| Crystal | Space group | Case | Theory | Remark | Result |
|---|---|---|---|---|---|
| Ga2O3 (amorphous) | - | O atom (bonded to 3 Ga; 3.09 Å from the defect) at interstitial H (charge -1; as a hydroxyl; nearest metals Ga at 2.4 Å, Ga at 2.5 Å, Ga at 2.6 Å, Ga at 2.6 Å and Ga at 2.9 Å) | LAK on r²SCAN geometries | such values missed their lab check; a learned potential made the glass; metals trap two of the electrons; includes a lasting rearrangement of the glass | C_Q(¹⁷O) 4.14 MHz |
| w-AlN | - | Au_Al center, charge +1, spin 3/2, about C3v symmetry, nucleus: Al with 4 N at 1.87 to 1.89 Å, 3.17 Å from the atom with the most spin, mean of 6 alike | HSE06 | the isotropic part lacks core polarization | a_iso(²⁷Al) -3.72 MHz; ²⁷Al dipolar hyperfine coupling b (A_∥ = a_iso + 2b) 0.44 MHz |
| hydroxylated tetragonal SrTiO3(001) (SrO termination, reconstructed) with Sr-Sr bridging OH and lattice OH, after replacing 6.6 OH per nm² with Br | - | in-plane supercell area: 1.21 nm2 | r²SCAN+rVV10 | a rebuilt layer, which a real surface needn't reach | q_Sr from Bader analysis before modification, averaged over surface Sr that will bond to 3 added Br 1.63 e; average Bader charge on surface Sr atoms with 3 added Br, after surface modification 1.59 e; initial mean bond distance to back-bonded O neighbors, intact bonds, for surface Sr that takes up 3 added Br 2.621 Å; mean bond distance from surface Sr carrying 3 added Br to its back-bonded O neighbours, intact bonds, after modification 2.594 Å |
| Bi3SbTe6 | R-3m | interstitial Au, an ordered alloy | DD-RSH-CAM | a lower state may be missing; this method missed its lab check | highest thermodynamically stable charge state 1 e; lower end of the stable charge-state range 0.00 e |
| Ge(100)-2×1 with each dimer capped by one SH and one H and all SH aligned along one side of the row | - | etch step (*Ge)2(*GeH)Ge(SH) + HCl(g) → (*Ge)2(*GeH)GeCl + H2S(g) (HCl replacing SH), Ge with initial-state bonds to S at 2.27 Å and to Ge at 2.45, 2.46 and 2.51 Å, 2.27 Å bond cleaving, in a 1.28 nm² cell | transition-state theory on rev-vdW-DF2//r²SCAN+rVV10 | r2SCAN+rVV10 missed its lab check on barriers | decadic logarithm of the barrier-crossing frequency per vacant site in s⁻¹ from the gas at 1 Torr and 25 °C -3.4; decadic logarithm of the barrier-crossing frequency per vacant site in s⁻¹ from the gas at 1 Torr and 250 °C -0.9; decadic logarithm of the barrier-crossing frequency per vacant site in s⁻¹ from the gas at 1 Torr and 600 °C 0.5; log base 10 of the per-second reaction rate constant of the adsorbed species at 25 °C 0.7; log base 10 of the per-second reaction rate constant of the adsorbed species at 250 °C 5.6; log base 10 of the per-second reaction rate constant of the adsorbed species at 600 °C 8.2 |
| alpha-quartz SiO2 | P3221 | Hf on Si's site next to interstitial F, net spin 1 μB at charge 0 and 0 μB at charge -1, in a metastable form at charge 0 | r2SCAN | from an extrapolated curve; such barriers missed their lab check, and real ones can be far lower | hole capture barrier E_b (classical, CCD, initial charge state q = -1) 0.01 eV |
| post-reaction complex for the gas-phase ligand metathesis NbCl5 + In(CH3)3 → Nb(CH3)Cl4 + In(CH3)2Cl | - | multiplicity = 1 | PW6B95-D3(BJ)//ωB97X-D3(BJ) | not checked against measurements | 298 K enthalpy referenced to the isolated reactants -117.8 kJ/mol |
| GaAl3P4 | P-43m | Sb on Ga's site, an ordered alloy | HSE06 | - | double donor level (2+/+) above E_v 1.18 eV; double donor level (2+/+) below E_c 1.13 eV; donor level (+/0) above E_v 1.59 eV; donor level (+/0) below E_c 0.72 eV |
| the gas-phase protolysis MoCl2F4 + HCl → MoCl3F3 + HF | - | - | CCSD(T)//ωB97X-D3(BJ) | the same calculation in ωB97M-V missed its lab check on activation energies; its basis overbinds saddles with such heavy atoms, so the barrier is probably too low | singlet TS enthalpy relative to isolated reactants (T = 298 K) 84.6 kJ/mol |
| the Σ3 (112)[1-10] symmetric tilt grain boundary in fcc Ir | - | pulled along its normal at 0 K with the lateral lattice held, 32-site bicrystal 2.7 Å across at its narrowest with boundaries 13 Å apart | r2SCAN | not checked against measurements | ideal tensile strength change with respect to the single crystal strained the same way in a minimal cell -28.0 % |
| the reaction Mo(PF3)6* → Mo(PF3)5* + PF3* on Si-terminated tetragonal MoSi2(112) precovered with 1.8 PF3 per nm² | - | 1.65 nm² cell | harmonic transition-state theory on rev-vdW-DF2 | this method missed its lab check on clean surfaces' barriers; counts from the reactant's rearranged layer; may be too fast, as any rise to the separated fragments isn't counted | log10 of the probability of reaction per impinging gas molecule at 300 °C, provided the layer does not block it -10.2 |
| amorphous HfO2 between TiN(001) electrodes | - | interstitial H (1.6 Å into the amorphous HfO2 from the electrode's outer plane; nearest its centre are H at 0.0 Å, Ti at 1.8 Å and Hf at 2.0 Å) in a stack | PBEsol on r²SCAN geometries | atoms' shifts narrowly missed their lab check; one small model of the interface; the stack has a lower, rebuilt form; includes a wider rearrangement of the stack; atoms move off their sites | initial-state Ti 2p binding energy shift due to the defect, for a single atom 1.8 Å from the defect centre -0.42 eV; initial-state Hf 4f binding energy shift due to the defect, for a single atom 2.0 Å from the defect centre 0.42 eV; initial-state O 1s binding energy shift due to the defect, for a single atom 2.0 Å from the defect centre -0.29 eV; initial-state Hf 4f binding energy shift due to the defect, for a single atom 2.1 Å from the defect centre 0.68 eV; initial-state N 1s core-electron binding energy shift (ΔCEBE) induced by the defect on one atom lying 2.5 Å from its centre, the lower in value of 2 classes at that radius -0.11 eV; defect-induced ΔE_B(N 1s) (initial state, one atom 2.5 Å from the defect center, higher of 2 distinct values there) 0.00 eV |